DFT results

Ni2O5Zr (P21/c, #14) was studied in r2SCAN+U, where its D_calc equals 5.91 g/cm^3, its energy relative to competing phases equals 95 meV/atom and its density of states at the Fermi level equals 0.11 per eV per atom.

InTe2 (Pmma, #51) was studied in r2SCAN+rVV10, where its D_calc equals 5.77 g/cm^3, its energy relative to competing phases equals 21 meV/atom and its E_coh per atom equals 2.89 eV atom⁻¹.

SiTi2 (P63/mmc, #194) was studied in r²SCAN, where its D_calc equals 4.58 g/cm^3, its E_coh per atom equals 5.34 eV atom⁻¹ and its density of states at the Fermi level equals 0.112 per eV per atom.

LuRu4Sn2Ta (P4/mmm, #123) was studied in r²SCAN, where its D_calc equals 12.59 g/cm^3, its energy relative to competing phases equals -106 meV/atom, its E_coh per atom equals 6.03 eV atom⁻¹ and its density of states at the Fermi level equals 0.02 per eV per atom.

Co2Fe2GeSnTi2 (P-4m2, #115) was studied in r²SCAN, where its D_calc equals 8.16 g/cm^3, its energy relative to competing phases equals 102 meV/atom, its E_coh per atom equals 4.70 eV atom⁻¹ and its density of states at the Fermi level equals 0.30 per eV per atom.

ordered Zr0.25Ti0.75Mn2 (P3m1, #156) was studied in GGA-PBEsol, where its D_calc equals 7.42 g/cm^3, its energy relative to competing phases equals 10 meV/atom and its density of states at the Fermi level equals 1.39 per eV per atom.

Measurements on ZnO (P63mc) find a density of 5.6 g/cm³ (pigment) and a cohesive energy of 173.8 kcal/mol. Within r²SCAN, ZnO (P42/mnm) is found to have a D_calc of 5.47 g/cm^3 and an E_coh per atom of 3.76 eV atom⁻¹.

Within r²SCAN, Al6Ba3La6O35Re4Sr6 (Immm, #71) is found to have a D_calc of 7.02 g/cm^3, an energy relative to competing phases of 46 meV/atom and an E_coh per atom of 6.26 eV atom⁻¹.

Measurements on Te (P3121) find a cohesive energy of 196.6 kJ/mol (sublimation enthalpy at 298 K). Measurements on Te (amorphous) find a density of 6 g/cm³ (293 K). Within r2SCAN+rVV10, tellurium (Pm-3m, #221) is found to have a D_calc of 6.64 g/cm^3, an E_coh per atom of 2.44 eV atom⁻¹ and a density of states at the Fermi level of 0.545 per eV per atom.

Within r²SCAN, La3Sn (I-4) (no spin) is found to have a D_calc of 6.30 g/cm^3, an E_coh per atom of 4.27 eV atom⁻¹ and a density of states at the Fermi level of 1.306 per eV per atom.

Within r²SCAN, CuGa3O6 (P-31m, #162) is found to have a D_calc of 5.98 g/cm^3, an energy relative to competing phases of 232 meV/atom and an E_coh per atom of 4.44 eV atom⁻¹.

Within r²SCAN, AuMg2Zr (Ama2, #40) is found to have a D_calc of 7.02 g/cm^3, an energy relative to competing phases of 205 meV/atom, an E_coh per atom of 3.34 eV atom⁻¹ and a density of states at the Fermi level of 0.65 per eV per atom.

Within r²SCAN, TiIn2Ge (P21/c) is found to have a D_calc of 6.64 g/cm^3, an E_coh per atom of 3.62 eV atom⁻¹ and a density of states at the Fermi level of 0.44 per eV per atom.

Within r²SCAN, MgVSiO4 (Cmcm) is found to have a D_calc of 3.71 g/cm^3, an energy relative to competing phases of 91 meV/atom and an E_coh per atom of 5.96 eV atom⁻¹.

Within r²SCAN, Hf3MoN6 (P21/m, #11) is found to have a D_calc of 9.47 g/cm^3, an energy relative to competing phases of 33 meV/atom and an E_coh per atom of 6.76 eV atom⁻¹.

Within r²SCAN, Au2BiSi3 (P-1, #2) is found to have a D_calc of 8.54 g/cm^3, an energy relative to competing phases of 58 meV/atom, an E_coh per atom of 3.81 eV atom⁻¹ and a density of states at the Fermi level of 0.16 per eV per atom.

Within r2SCAN+rVV10, GaNO4Sn (Pmn21, #31) is found to have a D_calc of 4.92 g/cm^3, an energy relative to competing phases of 70 meV/atom and an E_coh per atom of 4.81 eV atom⁻¹.

F36Fe5KTi5 (P2/m, #10) was studied in r2SCAN+U, where its D_calc equals 2.90 g/cm^3 and its energy relative to competing phases equals 46 meV/atom.

Cu2O3Si (P21, #4) was studied in r²SCAN, where its D_calc equals 3.99 g/cm^3, its energy relative to competing phases equals 59 meV/atom and its E_coh per atom equals 5.21 eV atom⁻¹.

NbTeF2 (R-3) was studied in r2SCAN+rVV10, where its D_calc equals 4.87 g/cm^3, its energy relative to competing phases equals 183 meV/atom, its E_coh per atom equals 4.83 eV atom⁻¹ and its density of states at the Fermi level equals 0.20 per eV per atom.

B2O2Os5TaTh2 (I4/mmm, #139) was studied in r²SCAN, where its D_calc equals 15.07 g/cm^3, its energy relative to competing phases equals 103 meV/atom, its E_coh per atom equals 7.80 eV atom⁻¹ and its density of states at the Fermi level equals 0.78 per eV per atom.

CoH2Li2 (I4/mmm, #139) was studied in r2SCAN+rVV10, where its D_calc equals 3.02 g/cm^3, its energy relative to competing phases equals 206 meV/atom, its E_coh per atom equals 2.76 eV atom⁻¹ and its density of states at the Fermi level equals 0.09 per eV per atom.

Mg3O5Ta (I-4m2, #119) was studied in r²SCAN, where its D_calc equals 5.25 g/cm^3, its energy relative to competing phases equals 234 meV/atom, its E_coh per atom equals 5.79 eV atom⁻¹ and its density of states at the Fermi level equals 0.09 per eV per atom.

Within r²SCAN, Co2FeSb3Ti2 (P3m1, #156) is found to have a D_calc of 7.38 g/cm^3, an energy relative to competing phases of 151 meV/atom and an E_coh per atom of 4.23 eV atom⁻¹.